Simulation summary

## RuAl (CsCl prototype), Σ3 (112)[1-10] symmetric tilt grain boundary, Mg on Ru site, one solute atom per 0.87 nm²
RPBE results
remark: not checked against measurements
impurity segregation energy at the most favourable site with respect to a substitutional lattice site in bulk RuAl (negative = exothermic): -0.43 eV